Relaxed structures from a DFT study of InMe3 adsorbed on diamond(111), with one H on each top C atom

They can include metastable forms and reference structures, such as a clean host or a free molecule. Learned potentials proposed many of the starting structures, and made any amorphous part.

A slab (C99H41In), relaxed in r2SCAN+rVV10 with the first 48 atoms held:
141
Lattice="10.0616 0 0 -5.0308 8.7136 0 0 0 28" pbc="T T F"
H 1.258 0.726 5
H 3.773 0.726 5
H 6.288 0.726 5
H 8.804 0.726 5
H 0 2.905 5
H 2.515 2.905 5
H 5.031 2.905 5
H 7.546 2.905 5
H -1.258 5.083 5
H 1.258 5.083 5
H 3.773 5.083 5
H 6.288 5.083 5
H -2.515 7.261 5
H 0 7.261 5
H 2.515 7.261 5
H 5.031 7.261 5
C 1.258 0.726 6.101
C 3.773 0.726 6.101
C 6.288 0.726 6.101
C 8.804 0.726 6.101
C 0 2.905 6.101
C 2.515 2.905 6.101
C 5.031 2.905 6.101
C 7.546 2.905 6.101
C -1.258 5.083 6.101
C 1.258 5.083 6.101
C 3.773 5.083 6.101
C 6.288 5.083 6.101
C -2.515 7.261 6.101
C 0 7.261 6.101
C 2.515 7.261 6.101
C 5.031 7.261 6.101
C 0 0 6.615
C 2.515 0 6.615
C 5.031 0 6.615
C 7.546 0 6.615
C -1.258 2.178 6.615
C 1.258 2.178 6.615
C 3.773 2.178 6.615
C 6.288 2.178 6.615
C -2.515 4.357 6.615
C 0 4.357 6.615
C 2.515 4.357 6.615
C 5.031 4.357 6.615
C -3.773 6.535 6.615
C -1.258 6.535 6.615
C 1.258 6.535 6.615
C 3.773 6.535 6.615
C 0 0 8.155
C 2.515 0 8.155
C 5.031 0 8.155
C 7.546 0 8.155
C -1.258 2.178 8.155
C 1.258 2.178 8.155
C 3.773 2.178 8.155
C 6.288 2.178 8.155
C -2.515 4.357 8.155
C 0 4.357 8.155
C 2.516 4.357 8.155
C 5.031 4.357 8.155
C -3.773 6.535 8.155
C -1.258 6.535 8.155
C 1.258 6.535 8.155
C 3.773 6.535 8.155
C 0 1.452 8.668
C 2.515 1.452 8.668
C 5.031 1.452 8.668
C 7.546 1.452 8.668
C -1.258 3.63 8.667
C 1.257 3.631 8.666
C 3.773 3.631 8.667
C 6.288 3.631 8.668
C -2.516 5.809 8.668
C 0 5.809 8.666
C 2.515 5.809 8.666
C 5.031 5.809 8.668
C -3.773 7.987 8.668
C -1.258 7.987 8.668
C 1.257 7.988 8.667
C 3.773 7.988 8.668
C 0 1.452 10.216
C 2.515 1.452 10.214
C 5.031 1.452 10.216
C 7.546 1.452 10.216
C -1.258 3.631 10.214
C 1.258 3.629 10.214
C 3.773 3.631 10.214
C 6.288 3.631 10.216
C -2.516 5.809 10.214
C -0.002 5.81 10.214
C 2.517 5.81 10.214
C 5.031 5.809 10.216
C -3.773 7.987 10.216
C -1.258 7.988 10.216
C 1.258 7.988 10.214
C 3.773 7.988 10.214
C 1.258 0.726 10.703
C 3.773 0.726 10.703
C 6.288 0.726 10.703
C 8.803 0.726 10.703
C 0 2.905 10.702
C 2.516 2.904 10.701
C 5.031 2.905 10.703
C 7.546 2.905 10.703
C -1.258 5.082 10.701
C 1.258 5.083 10.69
C 3.773 5.082 10.702
C 6.289 5.083 10.703
C -2.516 7.261 10.703
C 0 7.261 10.702
C 2.515 7.262 10.701
C 5.03 7.261 10.703
H 1.259 0.727 11.807
H 3.772 0.728 11.808
H 6.289 0.725 11.807
H 8.803 0.724 11.808
H 0 2.906 11.808
H 2.516 2.904 11.802
H 5.03 2.905 11.807
H 7.547 2.905 11.807
H -1.259 5.083 11.802
H 1.258 5.082 11.805
H 3.772 5.082 11.808
H 6.291 5.083 11.808
H -2.516 7.26 11.807
H 0.001 7.261 11.808
H 2.515 7.262 11.802
H 5.03 7.262 11.807
H 1.749 2.413 14.035
H 3.296 3.288 14.046
H -1.357 6.033 14.024
H 3.335 6.904 14.023
H -1.375 4.255 14.051
H 1.812 7.819 14.064
In 1.241 5.121 14.345
C 2.305 3.23 14.497
C -0.93 5.147 14.494
C 2.357 6.981 14.499
H 2.43 2.995 15.557
H -1.197 5.166 15.554
H 2.516 7.194 15.56

A slab (C99H41In), relaxed in r2SCAN+rVV10 with the first 48 atoms held:
141
Lattice="10.0616 0 0 -5.0308 8.7136 0 0 0 28" pbc="T T F"
H 1.258 0.726 5
H 3.773 0.726 5
H 6.288 0.726 5
H 8.804 0.726 5
H 0 2.905 5
H 2.515 2.905 5
H 5.031 2.905 5
H 7.546 2.905 5
H -1.258 5.083 5
H 1.258 5.083 5
H 3.773 5.083 5
H 6.288 5.083 5
H -2.515 7.261 5
H 0 7.261 5
H 2.515 7.261 5
H 5.031 7.261 5
C 1.258 0.726 6.101
C 3.773 0.726 6.101
C 6.288 0.726 6.101
C 8.804 0.726 6.101
C 0 2.905 6.101
C 2.515 2.905 6.101
C 5.031 2.905 6.101
C 7.546 2.905 6.101
C -1.258 5.083 6.101
C 1.258 5.083 6.101
C 3.773 5.083 6.101
C 6.288 5.083 6.101
C -2.515 7.261 6.101
C 0 7.261 6.101
C 2.515 7.261 6.101
C 5.031 7.261 6.101
C 0 0 6.615
C 2.515 0 6.615
C 5.031 0 6.615
C 7.546 0 6.615
C -1.258 2.178 6.615
C 1.258 2.178 6.615
C 3.773 2.178 6.615
C 6.288 2.178 6.615
C -2.515 4.357 6.615
C 0 4.357 6.615
C 2.515 4.357 6.615
C 5.031 4.357 6.615
C -3.773 6.535 6.615
C -1.258 6.535 6.615
C 1.258 6.535 6.615
C 3.773 6.535 6.615
C 0 0 8.156
C 2.515 0 8.155
C 5.031 0 8.155
C 7.546 0 8.155
C -1.258 2.178 8.155
C 1.258 2.178 8.156
C 3.773 2.178 8.156
C 6.288 2.178 8.156
C -2.516 4.357 8.155
C 0 4.357 8.155
C 2.515 4.357 8.156
C 5.031 4.357 8.156
C -3.773 6.535 8.155
C -1.258 6.535 8.155
C 1.258 6.535 8.155
C 3.773 6.535 8.156
C 0 1.452 8.668
C 2.515 1.452 8.668
C 5.031 1.452 8.668
C 7.546 1.452 8.668
C -1.258 3.631 8.668
C 1.258 3.63 8.668
C 3.773 3.631 8.668
C 6.288 3.631 8.668
C -2.516 5.809 8.666
C 0 5.809 8.666
C 2.515 5.809 8.668
C 5.031 5.809 8.668
C -3.773 7.987 8.668
C -1.258 7.988 8.666
C 1.258 7.987 8.668
C 3.773 7.987 8.668
C 0 1.452 10.216
C 2.515 1.452 10.216
C 5.031 1.452 10.216
C 7.546 1.452 10.216
C -1.258 3.63 10.215
C 1.257 3.63 10.216
C 3.773 3.631 10.216
C 6.288 3.631 10.216
C -2.516 5.809 10.213
C 0 5.809 10.213
C 2.515 5.809 10.216
C 5.03 5.809 10.215
C -3.774 7.988 10.215
C -1.258 7.988 10.213
C 1.258 7.988 10.215
C 3.773 7.988 10.216
C 1.257 0.726 10.704
C 3.773 0.726 10.703
C 6.288 0.726 10.703
C 8.804 0.726 10.704
C 0 2.904 10.703
C 2.515 2.904 10.703
C 5.031 2.905 10.703
C 7.546 2.904 10.704
C -1.258 5.084 10.698
C 1.257 5.083 10.702
C 3.773 5.083 10.703
C 6.288 5.083 10.702
C -2.515 7.261 10.697
C -0.001 7.261 10.698
C 2.515 7.261 10.704
C 5.03 7.261 10.703
H 1.256 0.726 11.807
H 3.774 0.724 11.807
H 6.289 0.726 11.807
H 8.804 0.726 11.808
H 0 2.904 11.807
H 2.514 2.904 11.808
H 5.032 2.904 11.808
H 7.546 2.904 11.807
H -1.257 5.08 11.805
H 1.255 5.082 11.806
H 3.773 5.084 11.808
H 6.289 5.085 11.806
H -2.519 7.264 11.804
H 0.002 7.263 11.804
H 2.515 7.262 11.808
H 5.03 7.261 11.807
H 2.493 0.348 14.012
H -1.311 3.811 14.034
H 7.048 4.317 13.997
H 1.303 6.295 13.98
H -3.843 7.855 14.008
H 0.902 8.024 14.048
In -1.425 6.555 14.361
C -2.05 4.476 14.483
C 0.691 7.045 14.482
C -2.904 8.146 14.48
H -2.155 4.204 15.536
H 0.985 7.071 15.535
H -3.105 8.361 15.532

A slab (C99H41In), relaxed in r2SCAN+rVV10 with the first 48 atoms held:
141
Lattice="10.0616 0 0 -5.0308 8.7136 0 0 0 28" pbc="T T F"
H 1.258 0.726 5
H 3.773 0.726 5
H 6.288 0.726 5
H 8.804 0.726 5
H 0 2.905 5
H 2.515 2.905 5
H 5.031 2.905 5
H 7.546 2.905 5
H -1.258 5.083 5
H 1.258 5.083 5
H 3.773 5.083 5
H 6.288 5.083 5
H -2.515 7.261 5
H 0 7.261 5
H 2.515 7.261 5
H 5.031 7.261 5
C 1.258 0.726 6.101
C 3.773 0.726 6.101
C 6.288 0.726 6.101
C 8.804 0.726 6.101
C 0 2.905 6.101
C 2.515 2.905 6.101
C 5.031 2.905 6.101
C 7.546 2.905 6.101
C -1.258 5.083 6.101
C 1.258 5.083 6.101
C 3.773 5.083 6.101
C 6.288 5.083 6.101
C -2.515 7.261 6.101
C 0 7.261 6.101
C 2.515 7.261 6.101
C 5.031 7.261 6.101
C 0 0 6.615
C 2.515 0 6.615
C 5.031 0 6.615
C 7.546 0 6.615
C -1.258 2.178 6.615
C 1.258 2.178 6.615
C 3.773 2.178 6.615
C 6.288 2.178 6.615
C -2.515 4.357 6.615
C 0 4.357 6.615
C 2.515 4.357 6.615
C 5.031 4.357 6.615
C -3.773 6.535 6.615
C -1.258 6.535 6.615
C 1.258 6.535 6.615
C 3.773 6.535 6.615
C 0 0 8.155
C 2.515 0 8.155
C 5.031 0 8.155
C 7.546 0 8.156
C -1.258 2.178 8.155
C 1.258 2.178 8.155
C 3.773 2.178 8.155
C 6.288 2.178 8.156
C -2.515 4.357 8.155
C 0 4.357 8.155
C 2.515 4.357 8.155
C 5.031 4.357 8.156
C -3.773 6.535 8.156
C -1.258 6.535 8.156
C 1.258 6.535 8.156
C 3.773 6.535 8.156
C 0 1.452 8.667
C 2.515 1.452 8.667
C 5.031 1.452 8.668
C 7.546 1.452 8.668
C -1.258 3.631 8.668
C 1.258 3.631 8.667
C 3.773 3.631 8.668
C 6.289 3.631 8.668
C -2.515 5.809 8.668
C 0 5.809 8.668
C 2.515 5.809 8.668
C 5.031 5.809 8.668
C -3.773 7.987 8.668
C -1.258 7.987 8.668
C 1.258 7.987 8.668
C 3.773 7.987 8.668
C -0.001 1.453 10.214
C 2.516 1.452 10.215
C 5.031 1.453 10.216
C 7.546 1.453 10.216
C -1.258 3.631 10.215
C 1.257 3.631 10.214
C 3.774 3.631 10.215
C 6.289 3.631 10.215
C -2.516 5.809 10.215
C 0 5.809 10.216
C 2.515 5.809 10.216
C 5.031 5.809 10.216
C -3.773 7.986 10.215
C -1.258 7.987 10.215
C 1.257 7.987 10.216
C 3.773 7.987 10.216
C 1.257 0.727 10.697
C 3.773 0.726 10.701
C 6.288 0.726 10.704
C 8.804 0.726 10.703
C 0 2.905 10.701
C 2.515 2.905 10.698
C 5.031 2.905 10.703
C 7.546 2.905 10.704
C -1.258 5.083 10.704
C 1.258 5.083 10.703
C 3.773 5.083 10.703
C 6.289 5.083 10.704
C -2.515 7.261 10.703
C 0 7.261 10.704
C 2.515 7.261 10.703
C 5.03 7.261 10.703
H 1.252 0.723 11.806
H 3.775 0.725 11.808
H 6.288 0.727 11.808
H 8.805 0.727 11.808
H -0.001 2.905 11.803
H 2.516 2.91 11.806
H 5.032 2.906 11.805
H 7.547 2.906 11.808
H -1.259 5.082 11.808
H 1.258 5.081 11.808
H 3.774 5.083 11.807
H 6.289 5.083 11.808
H -2.515 7.259 11.805
H -0.001 7.261 11.808
H 2.516 7.261 11.808
H 5.03 7.261 11.807
H 4.808 2.036 14.03
H -0.585 2.074 14.008
H 3.936 3.584 13.973
H -3.756 7.641 13.959
H 0.296 3.616 14.081
H -1.987 7.654 14.123
In 2.109 1.536 14.358
C 0.224 2.613 14.503
C 3.993 2.614 14.469
C -2.917 8.08 14.501
H 4.231 2.786 15.522
H -0.035 2.709 15.561
H -3.014 7.801 15.553
